Simulation summary

formula  case  theory  remark  lower limit of log10(uptake rate on TiN(100) / uptake rate on Si3N4) at 150 °C  lower limit of log10(uptake rate on TiN(100) / uptake rate on Si3N4) at 250 °C  lower limit of log10(uptake rate on TiN(100) / uptake rate on Si3N4) at 350 °C  upper estimate of the log10 relative uptake rate, TiN (100) versus Si3N4, at 150 °C  upper estimate of the log10 relative uptake rate, TiN (100) versus Si3N4, at 250 °C  upper estimate of the log10 relative uptake rate, TiN (100) versus Si3N4, at 350 °C
clean (100) face of TiN versus amorphous Si3N4 carrying 4.3 NH2 and 4.3 NH groups per square nanometer  initial uptake of (benzene)(1,3-cyclohexadiene)ruthenium with no inhibitor, P_prec = 10 Pa  transition-state theory on rev-vdW-DF2//r2SCAN+rVV10 (no better than guessing on published processes)  this method missed its lab check on sticking probabilities; first steps on ideal surfaces, not a film's selectivity; one patch of a glass that a learned potential made; the limits are for a further step that takes 1 s or no time; the slab has a lower form; this approach missed its lab check on selectivity; uptake on Si3N4 may be too low; uptake on TiN(100) may be too high  16.0  13.8  12.1  21.7  21.2  19.5